Simulation summary

r2SCAN+rVV10 gives Ba2TeSe4 (P21/m) a m*_h (∥ [101]) of 0.37 mₑ, a hole eff. mass (12° from [10−1]) of 4.0 mₑ and a hole effective mass along the b axis of 6.5 mₑ.

r2SCAN+U predicts that CoCr(BO3)2 (R-3, rhombohedral) has an absolute value of the nuclear quadrupole coupling constant of chromium of 4.98 MHz, a highest nuclear quadrupole resonance frequency of chromium of 2.49 MHz, an electric field gradient V_zz at B of 2.81 ×10²¹ V/m², a boron electric field gradient (EFG) asymmetry parameter of 0.00, an absolute value of the nuclear quadrupole coupling constant of boron of 2.76 MHz and a highest nuclear quadrupole resonance frequency of boron of 1.38 MHz.

r2SCAN+U predicts that chromium antimonate (I-4m2, tetragonal) has a chromium 3d occupation number per atom of 4.0, a normalized first moment of the occupied Cr 3d projected density of states about the VBM of -2.55 eV, an antimony 5s occupation number per atom of 0.7, a normalized first moment of the occupied Sb 5s projected density of states about the VBM of -9.19 eV, an antimony 5p occupation number per atom of 1.0 and a normalized first moment of the occupied Sb 5p projected density of states about the VBM of -6.22 eV.

r2SCAN predicts that La2Pt3CuGe4 (P-4m2, tetragonal) has a CIELAB lightness of 72, a redness (a*) of 2, a color parameter b* of 2 and a CIE 1976 a,b chroma of 3.

r2SCAN+U predicts that InPuCl4 (C2/c, monoclinic) has a net spin moment of 0.83 μ_B/atom.

r2SCAN gives Ca8Mg2Pt (C2/m, monoclinic) an elastic stiffness constant C44 of 9.3 GPa, an elastic stiffness constant C55 of 11.1 GPa, an elastic stiffness constant C66 of 13.3 GPa, an elastic stiffness constant C15 of -2.8 GPa, an elastic stiffness constant C25 of 4.9 GPa and an elastic stiffness constant C35 of -3.7 GPa.

r2SCAN predicts that BaCoRuGe2 (I-4m2) has a free-carrier plasma frequency of 2.79 eV, an rms electron group velocity at E_F of 3.64 ×10⁵ m/s, a figure of merit ρ_0λ of 24.1 ×10⁻¹⁶ Ω m², a minimum plasma energy ħω_p of 2.33 eV, a largest principal plasma frequency of 3.54 eV and a figure of merit ρλ along the optimal transport axis of 15.4 ×10⁻¹⁶ Ω m².

r2SCAN+U gives SrNiRu2O8 (C2/m, monoclinic) an elastic stiffness constant C11 of 56.0 GPa, an elastic stiffness constant C12 of 25.8 GPa, an elastic stiffness constant C13 of 23.0 GPa, an elastic stiffness constant C22 of 129 GPa, an elastic stiffness constant C23 of 51.9 GPa and an elastic stiffness constant C33 of 86.4 GPa.

r2SCAN+U+rVV10 gives HgCoCl4 (P-42c, tetragonal) an absolute value of the nuclear quadrupole coupling constant of chlorine of 25.0 MHz and a highest nuclear quadrupole resonance frequency of chlorine of 13.9 MHz.

r2SCAN predicts that RbUBS4 (P21/m, monoclinic) has a rubidium 4p occupation number per atom of 6.0, a normalized first moment of the occupied Rb 4p projected density of states about the VBM of -10.93 eV, a uranium 6d occupation number per atom of 2.2, a uranium 5f occupation number per atom of 2.9, a normalized first moment of the occupied U 5f projected density of states about the VBM of -0.65 eV and a boron 2p occupation number per atom of 2.3.

r2SCAN gives Pd3CrO6 (Cmmm, orthorhombic) a palladium 4d occupation number per atom of 8.2, a normalized first moment of the occupied Pd 4d projected density of states about E_F of -3.80 eV, a chromium 3d occupation number per atom of 4.1, a normalized first moment of the occupied Cr 3d projected density of states about E_F of -2.64 eV, an oxygen 2p occupation number per atom of 4.9 and a normalized first moment of the occupied O 2p projected density of states about E_F of -4.88 eV.

r2SCAN+rVV10 predicts that KUH2Br8 (P-1, triclinic) has a cell volume per atom of 31.8 Å^3/atom.